a-In–Ga–Zn–O with cation ratio In:Ga:Zn = 2:2:1, In atom (bonded to 5 O; to 4 O without the defect; 3.98 Å from the defect) at interstitial H (charge -1; as H on metal; nearest metals In at 1.8 Å, In at 2.1 Å, Ga at 3.3 Å, Zn at 3.4 Å and In at 3.6 Å) | LAK on r²SCAN geometries (remark: such values missed their lab check, which had only other elements; a learned potential made the glass; usually not the lowest form at this charge; the sign means little, as η is near 1) | ¹¹⁵In NQCC (C_Q) -336 MHz
atomic hydrogen adsorbed on a freestanding buckled honeycomb monolayer of antimony | rev-vdW-DF2 (remark: not checked against measurements) | E_f(q = 0), H2 gas reference 1.07 eV
orthorhombic RhSi [Pnma], rhodium vacancy defect | LAK + defect scattering theory (remark: not checked against measurements; only the initial slope, as a whole at.% may add far less) | Tr(Δρ0)/(3c) (c → 0) 91.4 μΩ cm per at.%
interstitial F at the Σ9 (221)[1-10] symmetric tilt grain boundary in CsCl-type RuAl, most stable site, one solute atom per 0.80 nm² | DFT-r2SCAN | d_min(F-Al) at the F solute 1.85 Å | d_min(F-Ru) at the F solute 2.37 Å | QTAIM charge of the F solute -0.95 e | V_Vor(F solute) 12.0 Å3
bare W(110) surface, full inhibitor layer of butylphosphonic acid (bound by BuPO3H2 → PC4H10O3* + ½ H2), 1.48 nm² supercell, coverage of 5.4 molecules/nm² | r²SCAN+rVV10 (remark: its electronic state is in doubt; some protons have moved) | average O-W bond length to the surface 2.17 Å | average total Bader charge of the largest chemisorbed fragment of a molecule -0.71 e | inhibitor-induced change in the dipole moment of the cell, relative to the uninhibited surface, positive if its positive end points away from the surface 2.18 e Å
polar orthorhombic (Pca21) HfO2 with In on 6.25% of the cation sites and Nb on 6.25% of the cation sites, stress-free, one quasi-random Hf28In2Nb2O64 cell, uniform polarization reversal with oxygen crossing the cation planes, through Pbcm | DFT (LDA) (remark: not checked against measurements) | ferroelectric switching energy barrier 156.0 meV per formula unit | ΔE(reversed − initial), same dopant site occupancy 1.2 meV per formula unit | switched charge density along c divided by two (Ps) 67.4 μC cm⁻²
isolated neutral Rb–Bi atom pair, lowest-energy spin-unrestricted solution found | scalar-relativistic r²SCAN | expectation value of the S² operator with the atoms 0.8 Å apart 0.00 | expectation value of the S² operator with the atoms 0.9 Å apart 0.00 | expectation value of the S² operator with the atoms 1 Å apart 0.00 | expectation value of the S² operator with the atoms 1.1 Å apart 0.00 | expectation value of the S² operator with the atoms 1.2 Å apart 0.00 | expectation value of the S² operator with the atoms 1.3 Å apart 0.00
isolated neutral Pd–Cd atom pair, interaction energy as a fraction of the bare internuclear repulsion, lowest state identified | scalar-relativistic r²SCAN (remark: not checked against measurements) | interatomic screening function at 0.35 Å separation 0.0947 | interatomic screening function at 0.4 Å separation 0.0744 | interatomic screening function at 0.45 Å separation 0.0602 | interatomic screening function at 0.5 Å separation 0.0496 | interatomic screening function at 0.6 Å separation 0.0340 | interatomic screening function at 0.7 Å separation 0.0226
a-In–Ga–Zn–O with cation ratio In:Ga:Zn = 3:2:1, O atom (bonded to 2 In and 1 Zn; 2.91 Å from the defect) at interstitial H (charge -1; as H on metal; nearest metals In at 1.7 Å, Zn at 2.8 Å, In at 3.1 Å, Ga at 3.2 Å and Ga at 3.2 Å) | DFT-r2SCAN (remark: not checked against measurements; a learned potential made the glass; usually not the lowest form at this charge; without the cell's charged background, about 0.2 eV higher per unit of positive charge; with the core hole its sign may differ) | initial-state contribution to the O 1s binding energy shift from the average over O atoms in the defect-free film -0.62 eV | initial-state O 1s core-level shift (CLS) from the same atom's binding energy in the pristine structure -0.03 eV
In vacancy with 2 added H atoms near the amorphous Al2O3/amorphous In3GaZn2O8 interface, depth in a-In3GaZn2O8 = 2.3 Å, relative to interface 1 | DFT-r2SCAN (remark: one site in one model; includes a wider rearrangement of the stack; not checked against measurements) | E_bind (>0 if bound) with respect to 2 separate H_i at 5.3 Å inside a-In3GaZn2O8, EF at the a-In3GaZn2O8 valence-band maximum -0.52 eV | binding energy relative to 2 separated H interstitials 5.3 Å deep in amorphous In3GaZn2O8 (positive for binding), with the Fermi level at the a-In3GaZn2O8 CBM 1.17 eV
CH3CHCH* dissociation to CH3CCH* + H* on the CoSi(100) surface exposing both Co and Si | harmonic transition-state theory on r²SCAN+rVV10//rev-vdW-DF2 (remark: the same calculation in rev-vdW-DF2 missed its lab check on barriers; a much lower path may exist; the slab's lower magnetic state isn't used) | base-10 logarithm of the forward reaction rate constant in s⁻¹ at 200 °C 0.7 | base-10 logarithm of the forward reaction rate constant in s⁻¹ at 300 °C 2.9 | base-10 logarithm of the forward reaction rate constant in s⁻¹ at 400 °C 4.4 | log₁₀(k_−1/s⁻¹), reverse step, per site with θ = 1 for each reacting adsorbate, T = 300 °C 8.9
Si30C10O55H30 model of organosilicate glass (SiCOH) with a methyl-to-silicon ratio of 1:3, reaction Si-O + HF → Si-F + H-O of one molecule with one Si-O bond, one site selected for low final-state energy, d(Si–O) = 1.63 Å, ∠Si–O–Si = 151°, attacked Si with 3 O and 1 C neighbors, leaving O with 2 Si | rev-vdW-DF2 on r²SCAN+rVV10 geometries (remark: barely checked against measurements; the glass is a bond-switching model; probably about 0.2 eV too low, to judge by coupled cluster on molecules) | transition-state energy relative to the gas-phase molecule and pristine glass 0.69 eV | E_act with respect to the molecule's most favorable state next to the bond 0.71 eV
parallel bilayer of SnS2 on GaSe in AbbA AbC stacking, atomic planes listed from the bottom, A/B/C for anions, layers strained to share one in-plane unit cell | HSE06-D3(BJ) on r²SCAN+rVV10 geometries (remark: not checked against measurements) | dipole potential step (upper vacuum relative to lower vacuum) 0.8 mV
reaction in water with HF and Hf(NH2)3(NHHf(NH2)3) as reactants and HfF(NH2)3 and Hf(NH2)4 as products, 1 M undissociated species in pure water, implicit solvent only | DLPNO-CCSD(T)/CBS//B3LYP-D4 plus ωB97M-V/SMD solvation (remark: checked against only a few measurements; the continuum hydrates HF too weakly) | ΔrG(25 °C) -110.4 kJ mol⁻¹
pristine Ag(111), ordered monolayer of the thiol C12H26S (R-SH → RS* + ½ H2, R = dodecyl), packing density 4.63 molecules/nm², 1 per supercell | rev-vdW-DF2 (remark: this kind of calculation missed its lab check; without the metal adatoms that real thiolates bind) | monolayer thickness (top atom of the uncoated surface to top atom of the molecules, excluding H) 14.5 Å
decomposition of adsorbed Ru(acac)3 to adsorbed Ru(acac)2 and adsorbed acetylacetonate on the ruthenium (0001) surface precovered with 7.5 hydrogen atoms per square nanometer, 1.59 nm² cell, acac: acetylacetonate | optB88-vdW//rev-vdW-DF2 (remark: the same calculation in rev-vdW-DF2 missed its lab check on clean surfaces' barriers; DFT didn't follow the whole path; the clean surface's value is doubtful) | transition-state energy relative to that on the clean surface, both referenced to the gas phase 0.36 eV
gas-phase negative ion formation via e⁻ + NiH2 → NiH + H⁻ | PBE0-D3(BJ)//ωB97X-D3(BJ) (remark: not checked against measurements; a ground state's spin is unsure) | thermodynamic energy threshold E_thr at 0 K 1.37 eV
4-atom Mo cluster on the Ta(110) surface, adsorbed without reacting with the surface | r²SCAN+rVV10 (remark: this method missed its lab check) | energy of the heaped or upright form less the flat-lying form 2.14 eV
isolated neutral Cl–Pd atom pair, lowest-energy state found, zero impact parameter, as a function of c.m. collision energy | scalar-relativistic PBE0 (remark: not checked against measurements) | minimum interatomic separation R_min in a collision at 1000 eV 0.561 Å | minimum interatomic separation R_min in a collision at 3000 eV 0.3836 Å
an O vacancy near the interface of Al2O3 on Al0.25Ga0.75N(0001), 0.8 Å into the amorphous Al2O3 from interface 1, the Ga face, (0001), of Al0.25Ga0.75N against Al2O3, at a site bonded to 2 Al + 1 Ga | HISS (remark: one site in one model; a nearby site is lower; a lower state of another sort isn't counted; a lower structure may be missing; the same calculation in HSE06 missed its lab check) | effective correlation energy U for defect charge q = +1 -0.07 eV
pristine Mo(110), Cl atom (in BCl2; bonded to B, and to 2 Mo of the surface) of the adsorbed product of the step BCl3 → BCl2* + Cl*, surface coverage 0.89 nm⁻² | PBEsol ΔSCF on r²SCAN+rVV10 geometries (remark: its lab check passed, but had no case like this; the product may have lower forms) | Cl 2p3/2 core-electron binding energy (CEBE) from EF on a scale anchored to one measured line 199.94 eV
B2 RhAl, r2SCAN lattice parameters and atomic positions | DFT-PBEsol | G/A (ballistic) across (001) 0.480 ×10¹⁵ S/m² | G/A (ballistic) across (110) 0.422 ×10¹⁵ S/m² | G/A (ballistic) across (111) 0.429 ×10¹⁵ S/m²
H_i in a-Ga-Zn-O (Ga:Zn = 1:1), hydroxyl O bridging two Zn at 2.01 and 2.07 Å and one Ga at 2.03 Å, 1.55 Å between H and the next-closest O, defect in the -1 state | DFT-r2SCAN (remark: a learned potential made the glass; this method's wavenumbers just missed their lab check) | O-H stretching frequency in the harmonic approximation 2748 cm-1 | bond length d(O-H) 1.015 Å | Bader atomic charge of H 0.63 e
Hf0.5Zr0.5O2 with the monoclinic P21/c structure, Lu acceptors on 6.25% of the cation sublattice, O-site vacancies (1.56%) providing charge compensation, σ = 0, single SQS configuration, Hf15Zr15Lu2O63 | DFT-r2SCAN | orientationally averaged static dielectric constant, clamped cell 18.6 | lowest principal static dielectric constant at constant strain 15.6 | middle principal static relative permittivity at fixed strain 19.4 | greatest principal value of the static relative permittivity tensor at zero strain change 20.7
Sc-substituted polar orthorhombic Hf0.5Zr0.5O2 with Sc on 6.25% of cation sites and 1.56% of the O sites vacant to compensate it, (111) thin film, in-plane biaxial strain +3%, one Hf15Zr15Sc2O63 quasirandom supercell, homogeneous ferroelectric switching along the polar/spacer layer-exchange path | DFT-PBEsol (remark: not checked against measurements) | ΔE(reversed − initial), same dopant site occupancy 0.1 meV per formula unit | switched charge density along c divided by two (Ps) 39.7 μC cm⁻²
gas-phase reaction SnCl3(OtBu) → SnCl2(OtBu) + Cl | ωB97M(2)//PBE0-D3(BJ) | bond dissociation enthalpy at 298 K 357.2 kJ mol⁻¹
cubic Al [Fm-3m], Zn substituting for Al at an intrinsic stacking fault (ISF) on (111) | r²SCAN (VASP) (remark: this method missed its lab check) | Δγ per 1% of sites (dilute random solution estimate) 1.2 mJ/m²
InGaZnO4 (amorphous, quench rate = 3 K/ps), O atom (neighbours Ga at 1.84 Å (which has 4 O), Ga at 1.86 Å (4 O), Zn at 2.07 Å (5 O); H at 2.27 Å; 2.27 Å from the defect) at interstitial H (charge -1; as H on metal; nearest metals In at 1.8 Å, Ga at 1.9 Å, Ga at 2.5 Å, Ga at 2.8 Å and In at 3.8 Å) | LAK ΔSCF on r²SCAN geometries (remark: not checked against measurements; a learned potential made the glass; usually not the lowest form at this charge; includes a lasting rearrangement of the glass; without the cell's charged background, about 0.2 eV higher per unit of positive charge) | EB(O 1s) − ⟨EB(O 1s, defect-free film)⟩ -0.10 eV
Ir(111), with a quarter layer of O in fcc hollows (2×2), N atom (in C6H14NSi; bonded to 2 C and Si) of reacted SiH3(NiPr2) (split into C6H14NSi (on Ir and O), 2 × H (on Ir) and OH (with O from the slab, with no bond to the surface)), coverage 0.98 per nm² | r²SCAN ΔSCF on r²SCAN+rVV10 geometries (remark: its lab check passed, but had no case like this; other products may be lower) | N 1s core-electron binding energy (CEBE) from EF on a scale anchored to one measured line 397.34 eV
a free-standing (111) film of 4 cation layers cut from polar orthorhombic (Pca21) HfO2, polar axis c, with 1 × (OH⁻ added on the positive face and H⁺ added on the negative face) per 45 Å² cell | r²SCAN+rVV10 (remark: not checked against measurements) | mean QTAIM charge of the cations in cation plane 1 from the surface at the positive end of the polarization 2.65 e | mean QTAIM charge of the cations in cation plane 2 from the surface at the positive end of the polarization 2.66 e | mean QTAIM charge of the cations in cation plane 3 from the surface at the positive end of the polarization 2.67 e | mean QTAIM charge of the cations in cation plane 4 from the surface at the positive end of the polarization 2.64 e
step Ti(CH3)F3* + H* → TiF3* + CH4* on the Al-terminated γ-TiAl(110) surface | RPBE//rev-vdW-DF2 (remark: a much lower path may exist) | reaction barrier referenced to the separately adsorbed reactants 1.18 eV
HfO2 in the monoclinic P21/c phase with cation-site fractions of 6.25% La and 6.25% Al and a compensating O-site vacancy fraction of 3.12%, σ = 0, single SQS configuration, Hf28La2Al2O62 | r²SCAN+rVV10 | average Bader charge of La 2.14 e | average Bader charge of Hf 2.72 e | average Bader charge of Al 2.59 e | average Bader charge of O -1.38 e